r2SCAN predicts that orthorhombic Ca1 Cu3 Ge1 (space group No. 63) has a lightness in the CIE L*a*b* color space of 84, a colour parameter a* of 0.00, a CIE 1976 b* coordinate of 6 and a metric chroma C*ab of 6.
r2SCAN predicts that orthorhombic Ru1 Sc3 (space group No. 71) has a lightness in the CIE L*a*b* color space of 75, a colour parameter a* of -4, a CIE 1976 b* coordinate of 0.00 and a metric chroma C*ab of 4.
r2SCAN predicts that trigonal Au4 Ba3 In2 Zn2 (space group No. 164) has a lightness in the CIE L*a*b* color space of 79, a colour parameter a* of 0.00, a CIE 1976 b* coordinate of 4 and a metric chroma C*ab of 4.
r2SCAN+rVV10 gives monoclinic Bi1 Se1 Te2 Y4 (space group No. 10) a lightness in the CIE L*a*b* color space of 58, a colour parameter a* of 1, a CIE 1976 b* coordinate of 0.00 and a metric chroma C*ab of 1.